Simulation summary

formula; system; method; remark; result
a-In-Zn-O (cation ratio In:Zn = 1:2); "In atom (neighbours O at 2.14, 2.17, 2.19, 2.24, 2.25 and 2.36 Å; nearest metal In at 3.13 Å; 2.77 Å from the defect) at interstitial H (charge +1; as a hydroxyl; nearest metals Zn at 2.3 Å, Zn at 2.4 Å, In at 2.4 Å, Zn at 2.4 Å and In at 2.8 Å)"; r²SCAN; "such values missed their lab check, which had only other elements; a learned potential made the glass; the sign means little, as η is near 1"; "¹¹⁵In NMR quadrupolar coupling parameter C_Q 159 MHz; EFG asymmetry parameter η 0.93"
the reaction SiHCl3* → SiCl3* + H* on Co/Si-terminated CoSi(100) precovered with 7.7 O per nm²; 1.17 nm² cell; r²SCAN+rVV10//rev-vdW-DF2; "the same calculation in rev-vdW-DF2 missed its lab check on clean surfaces' barriers; the layer has a lower arrangement that the search missed; the surface itself rearranges; the energy of spin polarization is rev-vdW-DF2's; counts from the reactant's rearranged layer; the barrier may be too low, as DFT didn't follow the whole path; the slab's lower magnetic state isn't used"; apparent activation energy relative to the gas-phase reactant -0.72 eV
Al on Zr's site in a stack of monoclinic ZrO2(010) between TiN(001) electrodes; interface #1, 2.4 Å from the electrode's outermost atomic layer, first shell of 1 N and 6 O, 9.2×10¹³/cm²; LAK; "one site in one model; only its sign was checked against measurements"; ΔΦ_B,n (> 0 when the effective work function increases) 0.13 eV
InMe3 on the adsorbate-free W(110) surface; coverage 0.88 per nm², reacted: split into InCH3 (on W) and 2 × CH3 (on W), 2 In-C bonds opened; vdW-DF2; the same calculation in r2SCAN+rVV10 missed its lab check; reactive adsorption energy E_ads vs. gas-phase adsorbate (more negative = stronger binding) -2.57 eV